WTiV2O8 (Cmmm); DFT (LDA) (remark: doubtful); average DOS within approximately ±0.4 eV of the Fermi level 0.567 states/eV per atom; near-E_F spin polarization 31.85 %
W2MoReS8 (P3m1), +4.5% shear deformation between [1-100] and [0001]; rVV10; average DOS within approximately ±0.4 eV of the Fermi level 0.316 states/eV per atom; E_strain 1.670 meV per atom; shearing stress (τ) 0.576 GPa